Q: What does r2SCAN give for BaAg₂GaAl (Imm2, No. 44)?
A: The resistivity × MFP, worst axis is 22.7 ×10⁻¹⁶ Ω m².